First-principles data

* tetragonal Mg2Ni5B2Ge in P4/mbm: PBE net moment 0.00 μB per atom
* monoclinic LiCrO2 in C2/m: RPBE net moment 0.00 μB per atom
* FeAl in Pm-3m: PBEsol net moment 0.35 μB per atom
* trigonal TiReS3Se in P3m1: PBE+D3(BJ) net moment 0.12 μB per atom
* CoFe in Cmmm: PBEsol net moment 2.17 μB per atom [experiment: CoFe (Pm-3m): saturation moment per atom = 2.5 μB (0 K)]
* PbV2P4O14 in P-1: PBE+U net moment 0.19 μB per atom
* cubic FeSi in Fm-3m: AM05 (remark: not the ground state) net moment 0.52 μB per atom [experiment: FeSi (phase not stated): saturation moment per atom = 0.1 μB (5 K, disordered alloy, per Fe atom, magnetisation measurements)]
* hexagonal ErPt5 in P6/mmm, -1.6% uniaxial strain along [11-20]: PBEsol net moment 0.43 μB per atom
* trigonal Mn2AsBr in P3m1, at 1 GPa: rVV10 net moment 0.00 μB per atom
* tetragonal RuCo2 in I4/mcm: r²SCAN net moment 1.40 μB per atom
* tetragonal CdMnTe2 in I-42d: PBE (remark: not the ground state) net moment 1.25 μB per atom
* Cr2O3 in R-3c, -2% biaxial strain in the (0001) plane: PBEsol net moment 0.00 μB per atom
* Ta2Fe2O6F in Imma: r²SCAN net moment 0.00 μB per atom
* orthorhombic Mn4OF6 in Ccce: r²SCAN net moment 0.00 μB per atom
* pyrophanite (MnTiO3), +2% uniaxial strain along [0001], other dimensions held: PBEsol net moment 0.00 μB per atom
* Ni in Fm-3m, -0.75% biaxial strain in the (001) plane: r²SCAN net moment 0.71 μB per atom [experiment: unstrained Ni (Fm-3m): saturation moment per atom = 0.6 μB (bulk)]